{"compound": "ordered GeTe1.5S0.5", "space_group": "C2", "method": "MACE-MPA-0 (machine-learned potential)", "remark": "doubtful: it relaxed to a cell whose proportions differ from the given one's by over 8%", "bulk modulus [GPa]": 17}
{"compound": "Fe16IrAu", "space_group": "C2/m", "method": "MACE-MPA-0 (machine-learned potential)", "bulk modulus [GPa]": 186}
{"compound": "LaAuAgGe2", "space_group": "I-4m2", "method": "HSE12", "bulk modulus [GPa]": 95}
{"compound": "Cs2NaYCl6", "space_group": "Fm-3m", "method": "PBEsol", "bulk modulus [GPa]": 21}